DFT results

Formula & Space group & Theory & Result \\
\hline
Li2BaPb3 & P6/mmm & PBEsol & D_calc 7.75 g/cm3; energy relative to competing phases -6 meV atom⁻¹; D(E_F) 0.38 per eV per atom \\
Y3Sc2Al3O12 & Ia-3d & r²SCAN & D_calc 4.46 g/cm3; energy relative to competing phases -14 meV atom⁻¹; cohesive energy E_c 6.97 eV/atom \\
tetragonal Ag₂AlBS₄ & I4̄, no. 82 & r2SCAN+rVV10 & D_calc 4.30 g/cm3; energy relative to competing phases 17 meV atom⁻¹; cohesive energy E_c 4.20 eV/atom \\
Nb3WSe2S6 & Imm2 & rev-vdW-DF2 & D_calc 5.81 g/cm3; energy relative to competing phases 33 meV atom⁻¹; D(E_F) 0.64 per eV per atom \\